Simulation summary

[TASK] SrWO4 (strontium tungsten oxide) (C2/c, monoclinic), Ga_W defect, 1 in 4: net spin moment of the cell = 3 μB, largest spin moment on one atom = 0.696 μB
[GGA-PBEsol] Ta2Co3Al3 (P-4m2, tetragonal), Pt_Co defect (next to 4 Al, 4 Co and 4 Ta), 1 in 12 (remark: doubtful): net spin moment of the cell = 1.963 μB
[GGA-PBEsol] CoNi3Al2 (P4mm, tetragonal), Zn_Al defect (next to 4 Co and 4 Ni), 1 in 8 (remark: doubtful): net spin moment of the cell = 4.484 μB
[OFR2] K2AuMnBr6 (P-1, triclinic), Cs_K defect, 1 in 6: net spin moment of the cell = 12 μB, largest spin moment on one atom = 3.788 μB
[r²SCAN] M-type gadolinium orthotantalate (C2/c, monoclinic), Rh_Ta defect, 1 in 4: net spin moment of the cell = 30 μB, largest spin moment on one atom = 6.763 μB
[SCAN] Mg2InAl3O8 (C2/m), neutral Mg vacancy, 28-atom cell: net spin moment of the cell = 2 μB, largest spin moment on one atom = 0.478 μB
[DFT-LDA] MgZn2S3 (Pmn2_1, orthorhombic), P_S defect (next to 1 Mg and 3 Zn), 1 in 12 (remark: doubtful: the moment doesn't fit the electron count, so bands are partly filled on this k-mesh): net spin moment of the cell = 0.758 μB, largest spin moment on one atom = 0.351 μB
[r²SCAN] Rb5RaK4Cu2Sb4 (Cm, monoclinic), middle pair (remark: doubtful: the moment doesn't fit the electron count, so bands are partly filled on this k-mesh): net spin moment of the cell = 1.415 μB, largest spin moment on one atom = 0.054 μB
[r²SCAN+D3(BJ)] KYSiS4 (P2_1, monoclinic), Zr_Y defect, 1 in 4: net spin moment of the cell = 1 μB, largest spin moment on one atom = 0.582 μB
[GAM] Al6C3N2 (R-3m, rhombohedral), Cr_Al defect (next to 3 C), 1 in 18 (remark: doubtful: the moment doesn't fit the electron count, so bands are partly filled on this k-mesh): net spin moment of the cell = 2.04 μB, largest spin moment on one atom = 2.007 μB
[r²SCAN+rVV10] In2Si2O7 (indium pyrosilicate) (C2/m, monoclinic), Pd_In defect, 1 in 6: net spin moment of the cell = 1 μB, largest spin moment on one atom = 0.648 μB
[r²SCAN] Hg3Zn5FeSe9 (P3, trigonal), far pair (remark: doubtful: the moment doesn't fit the electron count, so bands are partly filled on this k-mesh): net spin moment of the cell = 8.172 μB, largest spin moment on one atom = 3.512 μB
[r²SCAN] Cs3H2F (P-3m1), neutral Cs vacancy (next to 3 F and 3 H), 24-atom cell: net spin moment of the cell = 1 μB, largest spin moment on one atom = 0.184 μB
[r²SCAN] cubic gadolinium sesquioxide, Mo_Gd defect (site 2 of 2), 1 in 16: net spin moment of the cell = 108 μB, largest spin moment on one atom = 6.918 μB
[GGA-PBEsol] Bi4Ta2O11 (P-1, triclinic), Ru_Ta defect (site 2 of 2), 1 in 4: net spin moment of the cell = 3 μB
[GGA-PBEsol] pyrite-type MgSe2, Br_Se defect, 1 in 16: net spin moment of the cell = 0.999 μB, largest spin moment on one atom = 0.399 μB
[HSE] YbMnSb2 (P4/nmm, tetragonal), Fe_Mn defect, 1 in 8 (remark: doubtful: the pseudopotential, basis or grid may have caused an error; 4f moments left out): net spin moment of the cell = 3.25 μB, largest spin moment on one atom = 4.267 μB
[HSE] Gd2Ti2O7 (gadolinium titanate) (Fd-3m, cubic), Sc_Ti defect, 1 in 8: net spin moment of the cell = 55 μB, largest spin moment on one atom = 6.840 μB
[GGA-PBEsol] Si2CN4 (Pc, monoclinic), Mg_Si defect, 1 in 8 (remark: doubtful: it relaxed to a cell whose proportions differ from the given one's by over 8%): net spin moment of the cell = 2 μB, largest spin moment on one atom = 0.208 μB
[GGA-PBEsol] CsVP2S7 (C2, monoclinic), Sb_P defect, 1 in 6: net spin moment of the cell = 4 μB, largest spin moment on one atom = 1.605 μB
[r²SCAN+rVV10] Ba2LaRuO6 (P-1, triclinic), neutral Vac_O defect (site 3 of 3), 30-atom cell (remark: not the ground state): net spin moment of the cell = 7 μB, largest spin moment on one atom = 1.556 μB
[r²SCAN] ordered Sn0.0625Ge0.75Si0.1875 (P3m1, trigonal), As_Si defect (site 2 of 3), 1 in 9 (remark: doubtful): net spin moment of the cell = 0.359 μB, largest spin moment on one atom = 0.029 μB
[PBEsol+D3(BJ)] ordered Cd0.5Zn0.5Se0.25Te0.75 (P-4m2, tetragonal), Bi_Te defect (next to 4 Cd), 1 in 12 (remark: doubtful): net spin moment of the cell = 0.332 μB, largest spin moment on one atom = 0.067 μB
[r²SCAN] Pb7SSe4Te2 (Fmm2, orthorhombic), In_Pb defect (site 3 of 7), 1 in 14 (remark: doubtful): net spin moment of the cell = 0.000 μB, largest spin moment on one atom = 0.000 μB
[r²SCAN] wurtsalt ZnZrN2 (P3m1), Si substituting for N (6-fold site), 1 in 18: net spin moment of the cell = 1 μB, largest spin moment on one atom = 0.269 μB
[DD-RSH-CAM] CoN2O2I (Pnma, orthorhombic), C_N defect (site 1 of 2), 1 in 16: net spin moment of the cell = 1 μB
[GGA-PBEsol] Eu2SiS4 (europium(II) thiosilicate) (P2_1/m, monoclinic), Lu_Eu defect (site 2 of 2), 25% Lu (remark: doubtful): net spin moment of the cell = 20.68 μB, largest spin moment on one atom = 6.800 μB
[HSE] Cu3SbSe4 (I-42m), Mn substituting for Sb, 1 in 4: net spin moment of the cell = 3.099 μB, largest spin moment on one atom = 4.253 μB
[WC] Zn7S2Se5 (Cm, monoclinic), neutral Vac_Zn defect (site 6 of 7), 42-atom cell (remark: doubtful: the moment doesn't fit the electron count, so bands are partly filled on this k-mesh): net spin moment of the cell = 0.860 μB, largest spin moment on one atom = 0.172 μB
[DFT-LDA] MnHfF6 (Fm-3m, cubic), neutral Hf_Mn defect, 32-atom cell (remark: doubtful): net spin moment of the cell = 13 μB, largest spin moment on one atom = 4.352 μB
[DFT-LDA] NiF4 (P-1), O substituting for F (3-fold site), 1 in 28: net spin moment of the cell = 15 μB, largest spin moment on one atom = 1.731 μB
[GGA-PBEsol] MgBeSi2P4 (I-4, tetragonal), Sb_Si defect (site 2 of 2), 1 in 10 (remark: doubtful: the moment doesn't fit the electron count, so bands are partly filled on this k-mesh): net spin moment of the cell = 0.631 μB, largest spin moment on one atom = 0.059 μB